DFT results

HSE06 gives an O vacancy with added S near the interface of amorphous HfO2 on amorphous In2O3 (2.0 Å into the amorphous HfO2 from interface 1) (remark: one site in one model; a lower structure may be missing; includes a wider rearrangement of the stack; not checked against measurements) an energy gain on capture of a free S atom (positive if bound) without change of the charge state +2 of 2.69 eV and an E_bind of S (isolated-atom reference, positive = stable against loss of the atom), EF at the amorphous In2O3 CBM of 2.69 eV.